Computed values

Crystal; Case; Method; Remark; 0 K thermochemical threshold energy [eV]
CF3CCF2 + F⁻ channel of DEA to gaseous C3F6; parent molecule: hexafluoropropene; ωB97M-V//ωB97X-D3(BJ); not checked against measurements; 1.83
Cl⁻ formation from gaseous WOCl4(C2H4) by electron-induced ion-pair dissociation, leaving WOCl3(C2H4)⁺; -; r²SCAN-D4//ωB97X-D3(BJ); not checked against measurements; 7.05
gas-phase dissociative ionization e⁻ + HfCl2(NEtMe) → HfCl(NEtMe)⁺ (rearranged) + Cl + 2 e⁻; -; B2GP-PLYP-D3(BJ)//ωB97X-D3(BJ); not checked against measurements; 11.34
gas-phase dissociative ionization e⁻ + MeN=CH2 → CH3NCH + H⁺ + 2 e⁻; parent molecule: N-methylmethanimine; PBE0-D3(BJ)//ωB97X-D3(BJ); -; 17.61
the gas-phase dissociative electron attachment e⁻ + Ta(NEt)H3 → TaH3 + NEt⁻; -; ωB97M-V//ωB97X-D3(BJ); not checked against measurements; 6.22
gas-phase EI fragmentation pathway BCl2(NSi2H6) + e⁻ → [BCl2]⁺ + NSi2H6 + 2e⁻; -; r²SCAN-D4//ωB97X-D3(BJ); not checked against measurements; 12.89
gas-phase dissociative electron attachment e⁻ + InMe3(thf) → InMe3⁻ + THF; thf: tetrahydrofuran; ωB97M-V//ωB97X-D3(BJ); not checked against measurements; 0.40
process TaHCl4(g) + e⁻ → TaCl4(g) + H⁺(g) + 2e⁻; -; CCSD(T)//ωB97X-D3(BJ); not checked against measurements; 16.08
the gas-phase dissociative electron attachment e⁻ + ZnCl(NSi2H6) → Zn(NSi2H6) + Cl⁻; -; ωB97M-V//ωB97X-D3(BJ); not checked against measurements; 0.95
gas-phase ion-pair formation e⁻ + TeMe(CF3) → Te(CF3)⁻ + CH3⁺ + e⁻; -; PBE0-D3(BJ)//ωB97X-D3(BJ); not checked against measurements; 9.77
gas-phase ion-pair formation e⁻ + Te(vinyl)Cl → Te(vinyl)⁺ + Cl⁻ + e⁻; -; r²SCAN-D4//ωB97X-D3(BJ); not checked against measurements; 7.21
gas-phase ion-pair formation e⁻ + SiF2(NEtMe) → SiF2⁻ + NEtMe⁺ (rearranged) + e⁻; -; r²SCAN-D4//ωB97X-D3(BJ); not checked against measurements; 7.01
gas-phase dissociative electron attachment e⁻ + MeSO3H → CH3SO2 + OH⁻; parent molecule: methanesulfonic acid; PBE0-D3(BJ)//ωB97X-D3(BJ); not checked against measurements; 2.05
electron-impact polar dissociation of RuBr gas to Br⁻ + Ru⁺; -; PBE0-D3(BJ)//ωB97X-D3(BJ); "not checked against measurements; an atom's spin-orbit lowering may be too small"; 7.29
the gas-phase dissociative ionization e⁻ + HfH2Cl2 → HfHCl2 + H⁺ + 2 e⁻; -; CCSD(T)//ωB97X-D3(BJ); not checked against measurements; 16.90
gas-phase dissociative electron attachment e⁻ + SiMe3(dmp) → SiMe3⁻ + dmp; dmp: 3-dimethylaminopropyl; B2GP-PLYP-D3(BJ)//ωB97X-D3(BJ); not checked against measurements; 2.98
gas-phase dissociative electron attachment e⁻ + Si(OMe)3(OAc) → Si(OMe)3 + OAc⁻; -; B2GP-PLYP-D3(BJ)//ωB97X-D3(BJ); not checked against measurements; 2.22
dissociative attachment process e + AlClI → Cl + AlI⁻ in the gas phase; -; B2GP-PLYP-D3(BJ)//ωB97X-D3(BJ); not checked against measurements; 2.65
BO + I⁻ channel of DEA to gaseous BOI; -; CCSD(T)//ωB97X-D3(BJ); not checked against measurements; 0.58
process SbFCl2(g) + e⁻ → SbFCl(g) + Cl⁺(g) + 2e⁻; -; CCSD(T)//ωB97X-D3(BJ); not checked against measurements; 16.38
reaction PF4(g) + e⁻ → PF3⁺(g) + F(g) + 2e⁻; -; B2GP-PLYP-D3(BJ)//ωB97X-D3(BJ); not checked against measurements; 13.61
the gas-phase dissociative ionization e⁻ + La(OH) → La + OH⁺ + 2 e⁻; -; ωB97M-V//ωB97X-D3(BJ); "not checked against measurements; an atom's spin-orbit lowering may be too small"; 18.37
polar dissociation of an isolated AlCl(SH) molecule to AlCl⁺ and SH⁻ by electron impact; -; r²SCAN-D4//ωB97X-D3(BJ); not checked against measurements; 9.07
gas-phase dissociative electron attachment e⁻ + GeCl3(OMe) → GeCl2(OMe) + Cl⁻; -; ωB97M-V//ωB97X-D3(BJ); not checked against measurements; 0.29
reaction SeH(SiH3)(g) + e⁻ → Se(SiH3)⁺(g) + H(g) + 2e⁻; -; PBE0-D3(BJ)//ωB97X-D3(BJ); not checked against measurements; 12.26
gas-phase dissociative ionization e⁻ + GaH2(OEt) → GaH(OEt) + H⁺ + 2 e⁻; -; r²SCAN-D4//ωB97X-D3(BJ); not checked against measurements; 16.85
gas-phase dissociative attachment (e + Ge(OH)4 → OH + Ge(OH)3⁻); -; PBE0-D3(BJ)//ωB97X-D3(BJ); not checked against measurements; 1.92
gas-phase dissociative electron attachment e⁻ + CoCp(C2H4) → Co(C2H4)⁻ + Cp; -; r²SCAN-D4//ωB97X-D3(BJ); "not checked against measurements; a ground state's spin is unsure"; 3.46
gas-phase dissociative ionization e⁻ + HfH(NMe2)3 → HfH(NMe2)2 + NMe2⁺ + 2 e⁻; -; ωB97M-V//ωB97X-D3(BJ); "not checked against measurements; a ground state's spin is unsure; the ion is taken intact, though it has a lower isomer"; 13.14
gas-phase dissociative electron attachment e⁻ + SiH3Me → SiH3⁻ + CH3; -; PBE0-D3(BJ)//ωB97X-D3(BJ); not checked against measurements; 2.32
gas-phase dissociative electron attachment e⁻ + GeH3Et → GeH2Et⁻ + H; -; r²SCAN-D4//ωB97X-D3(BJ); not checked against measurements; 2.07
gas-phase dissociative attachment (e + Mo(C6H6)(CO)3 → CO + Mo(C6H6)(CO)2⁻); -; ωB97M-V//ωB97X-D3(BJ); not checked against measurements; 1.02